First-principles data

At the r2SCAN level, B on Mg's site next to B on Mg's site in MgO (Fm-3m) (charge +2, Ci symmetry, local vibrational mode: the 6th highest of 8, mostly of atoms other than the defect's B and B) (remark: its lab check passed, but had no case like this) shows an isotope shift of the harmonic wavenumber (¹⁰B in place of ¹¹B at both of the defect's B) of 2.8 cm-1.

According to RPBE//rev-vdW-DF2, the reaction SiH2I2* → SiHI2* + H* on Si-terminated C54-TiSi2(111) precovered with 4.4 CH3CH(CH3)O per nm² (1.36 nm² cell) (remark: the surface itself rearranges; the layer rearranges into a higher form than its reference, and a lower one may exist; the layer has a lower arrangement that the search missed; counts from the reactant's rearranged layer; the top may be too high, as its layer is in a higher form than the reactant's; the search may have missed a lower arrangement of the layer) has a reverse activation barrier from the separately adsorbed products of 1.19 eV.

According to r²SCAN with HSE06 band edges, the Tiᵢ defect in sphalerite (zinc sulfide) (Δμ_i = 0 for all elements, relative to the elemental phases) (remark: a lower state may be missing; not checked against measurements) has a formation energy with Fermi level in mid gap of 1.61 eV and a most stable charge with Fermi level in mid gap of 2 e.

At the r²SCAN molecular dynamics level, the recoil ejection of O from the surface of reconstructed F-terminated a-HfO₂ surface (1.19 nm² slab at 0 K, O launched at 13.32 eV along the outward normal from 2.49 Å below the top atom, 2 bonds to substrate Hf, single run) (remark: a learned potential made the glass) shows a force pulling the O back (at 45.45 fs) of 0.65 eV/Å and a force pulling the O back (at 56.44 fs) of 0.37 eV/Å.